Task: estimate the PET-OMAD-S (machine-learned potential) result for Zr$_3$CP (#161).
Answer: VRH shear modulus G 68.82 GPa, isotropic Young's modulus in the Voigt–Reuss–Hill (VRH) scheme 178.6 GPa, c$_{11}$ 231.4 GPa, c$_{12}$ 123.6 GPa, c$_{13}$ 99.39 GPa and c$_{33}$ 217.4 GPa

Measurements on TlBr (cubic, Pm-3m) find a band gap of 2.68 eV (298 K).
Task: estimate the HSE result for rock-salt TlBr (Fm-3m).
Answer: calculated band gap 2.66 eV